DFT results

Task: estimate the r²SCAN result for tetragonal TiTe (No. 129).
Answer: heat of formation -0.77 eV per atom

Task: estimate the r²SCAN result for orthorhombic PdLi3Te2 (No. 71).
Answer: volume 22.5 Å3/atom

Task: estimate the LAK result for trigonal ZnMg3Ca2P4 (No. 164).
Answer: calculated VBM–CBM gap 1.76 eV

Q: What does r²SCAN give for rhombohedral GdLa4O7 (No. 166)?
A: The bulk modulus B is 120 GPa.

Task: estimate the r2SCAN+DMFT at 600 K with a fixed double counting, paramagnetic result for tetragonal RuFe3CaSrSi4 (No. 129) (double counting: fixed, bands: r2scan, kelvin: 600).
Answer: DMFT gap in the paramagnetic phase 0.0 eV, DMFT mass enhancement 1/Z 1.35, Sommerfeld constant per formula unit calculated within DMFT 18.5 mJ/(mol K²), largest persistent on-site moment along one axis in the paramagnetic DMFT solution 0.31 μ_B and largest equal-time local moment along one axis in DMFT 1.66 μ_B

Q: What does r2SCAN+U give for trigonal VMgBaF6 (No. 149)?
A: The volume is 15.6 Å3/atom.

Q: What does r2SCAN+rVV10 give for monoclinic TiGa2S5 (No. 14)?
A: The volume is 21.6 Å3/atom.

Task: estimate the r2SCAN+U result for orthorhombic MnBe4O5 (No. 36).
Answer: shear modulus G 121 GPa and Young modulus 302 GPa

Q: What does GGA-PBEsol give for orthorhombic Co2TaZr (No. 59)?
A: The heat of formation is -0.30 eV per atom.

Task: estimate the r2SCAN+U result for monoclinic WNi2O5 (No. 12).
Answer: volume 11.4 Å3/atom

Q: What does r2SCAN+rVV10 give for Th2PON (P3m1)?
A: The calculated density is 9.09 g cm⁻³ and the cohesive energy per atom is 7.38 eV per atom.

Task: estimate the r²SCAN result for the (131) surface of orthorhombic NiCo3La2B4 (No. 21) (without spin polarization).
Answer: specific surface energy 1.89 J m-2

Q: What does r²SCAN give for Ga7Ge2 (Pmma)?
A: The calculated density is 6.12 g cm⁻³, the E_compound − E_competing phases is 121 meV atom⁻¹, the cohesive energy per atom is 2.95 eV per atom and the N(EF) is 0.30 per eV per atom.

Task: estimate the r²SCAN result for tetragonal Ga3Co4Cr4 (No. 139).
Answer: shear modulus G 102 GPa and Young modulus 253 GPa

Task: estimate the the learned potential PET-MAD, at its own relaxed structure and not DFT's result for monoclinic IrBaTe3 (No. 12).
Answer: equilibrium volume predicted by a machine-learned interatomic potential 36.80 Å3/atom, ML-potential energy of formation for structures optimised with the same potential -0.604 eV per atom and MLIP energy above competing phases (MLIP-relaxed structures) 475 meV atom⁻¹

Task: estimate the r²SCAN result for orthorhombic TaHf2MnN5 (No. 36).
Answer: heat of formation -1.40 eV per atom